First-principles data

Within scalar-relativistic ωB97M-V, the Ne–Ir pair (neutral atoms, isolated) (lowest state identified, atoms colliding head-on, vs. initial relative kinetic energy) (remark: not checked against measurements; lacks spin-orbit coupling, which matters here) is found to have a turning-point distance for a collision energy of 1 eV of 2.074 angstrom, a turning-point distance for a collision energy of 3 eV of 1.739 angstrom, a turning-point distance for a collision energy of 10 eV of 1.458 angstrom, a turning-point distance for a collision energy of 30 eV of 1.220 angstrom and a turning-point distance for a collision energy of 100 eV of 0.962 angstrom.

Within scalar-relativistic LDA, the Ag–Bi pair (neutral atoms, isolated) (lowest state identified, atoms colliding head-on, vs. initial relative kinetic energy) (remark: not checked against measurements) is found to have a turning-point distance for a collision energy of 300 eV of 1.021 angstrom, a turning-point distance for a collision energy of 1000 eV of 0.766 angstrom and a turning-point distance for a collision energy of 3000 eV of 0.563 angstrom.

the Be–Re pair (neutral atoms, isolated) (lowest state identified, atoms colliding head-on, vs. initial relative kinetic energy) was studied in scalar-relativistic Hartree-Fock (remark: not checked against measurements; lacks spin-orbit coupling, which matters here), where its turning-point distance for a collision energy of 3 eV equals 1.712 angstrom, its turning-point distance for a collision energy of 10 eV equals 1.346 angstrom, its turning-point distance for a collision energy of 30 eV equals 1.064 angstrom and its turning-point distance for a collision energy of 100 eV equals 0.800 angstrom.

the Ti–Au pair (neutral atoms, isolated) (lowest state identified, atoms colliding head-on, vs. initial relative kinetic energy) was studied in scalar-relativistic LDA (remark: not checked against measurements), where its turning-point distance for a collision energy of 1000 eV equals 0.640 angstrom and its turning-point distance for a collision energy of 3000 eV equals 0.4563 angstrom.

Within scalar-relativistic LDA, the C–Hg pair (neutral atoms, isolated) (lowest state identified, atoms colliding head-on, vs. initial relative kinetic energy) (remark: not checked against measurements) is found to have a turning-point distance for a collision energy of 1000 eV of 0.4564 angstrom and a turning-point distance for a collision energy of 3000 eV of 0.3027 angstrom.

Within scalar-relativistic r²SCAN, the Be–C pair (neutral atoms, isolated) (lowest state identified, atoms colliding head-on, vs. initial relative kinetic energy) (remark: not checked against measurements) is found to have a turning-point distance for a collision energy of 1 eV of 1.197 angstrom, a turning-point distance for a collision energy of 3 eV of 1.117 angstrom, a turning-point distance for a collision energy of 10 eV of 0.952 angstrom, a turning-point distance for a collision energy of 30 eV of 0.710 angstrom, a turning-point distance for a collision energy of 100 eV of 0.4543 angstrom and a turning-point distance for a collision energy of 300 eV of 0.2926 angstrom.

an isolated pair of neutral C and Sc atoms (lowest electronic state found, head-on collision, by centre-of-mass energy) was studied in scalar-relativistic r²SCAN (remark: not checked against measurements), where its turning-point distance for a collision energy of 1000 eV equals 0.3237 angstrom and its turning-point distance for a collision energy of 3000 eV equals 0.1955 angstrom.

Within scalar-relativistic MP2, an isolated pair of neutral Xe and W atoms (lowest electronic state found, head-on collision, by centre-of-mass energy) (remark: not checked against measurements; lacks spin-orbit coupling, which matters here; less sure, as one determinant describes the pair poorly) is found to have a turning-point distance for a collision energy of 3 eV of 2.198 angstrom.

Within scalar-relativistic PBE0, the Ca–Te pair (neutral atoms, isolated) (lowest state identified, atoms colliding head-on, vs. initial relative kinetic energy) (remark: not checked against measurements) is found to have a turning-point distance for a collision energy of 1 eV of 2.051 angstrom, a turning-point distance for a collision energy of 3 eV of 1.955 angstrom, a turning-point distance for a collision energy of 10 eV of 1.750 angstrom, a turning-point distance for a collision energy of 30 eV of 1.473 angstrom, a turning-point distance for a collision energy of 100 eV of 1.154 angstrom and a turning-point distance for a collision energy of 300 eV of 0.863 angstrom.

the Na–Cl pair (neutral atoms, isolated) (lowest state identified, atoms colliding head-on, vs. initial relative kinetic energy) was studied in scalar-relativistic MP2 (remark: not checked against measurements), where its turning-point distance for a collision energy of 1 eV equals 1.641 angstrom, its turning-point distance for a collision energy of 3 eV equals 1.566 angstrom, its turning-point distance for a collision energy of 10 eV equals 1.393 angstrom, its turning-point distance for a collision energy of 30 eV equals 1.121 angstrom, its turning-point distance for a collision energy of 100 eV equals 0.811 angstrom and its turning-point distance for a collision energy of 300 eV equals 0.595 angstrom.

Within scalar-relativistic r²SCAN, the Ar–Lu pair (neutral atoms, isolated) (lowest state identified, atoms colliding head-on, vs. initial relative kinetic energy) (remark: not checked against measurements) is found to have a turning-point distance for a collision energy of 1000 eV of 0.589 angstrom and a turning-point distance for a collision energy of 3000 eV of 0.4189 angstrom.

Within scalar-relativistic ωB97M-V, the He–Cr pair (neutral atoms, isolated) (lowest state identified, atoms colliding head-on, vs. initial relative kinetic energy) (remark: not checked against measurements) is found to have a turning-point distance for a collision energy of 1 eV of 1.652 angstrom, a turning-point distance for a collision energy of 3 eV of 1.325 angstrom, a turning-point distance for a collision energy of 10 eV of 1.045 angstrom, a turning-point distance for a collision energy of 30 eV of 0.802 angstrom, a turning-point distance for a collision energy of 100 eV of 0.543 angstrom and a turning-point distance for a collision energy of 300 eV of 0.3659 angstrom.